Within r²SCAN+rVV10, hcp Y (P63/mmc, #194) is found to have a density of states within about 0.2 eV of the Fermi energy of 1.851 states/eV per atom and a mean Fermi speed of 2.814 10⁵ m/s. Within PBE+D3(BJ), Mn5SbO12 (C2/m, #12) (+1.2% biaxial strain in the (001) plane) is found to have a magnetic moment per atom of 0.78 μB per atom.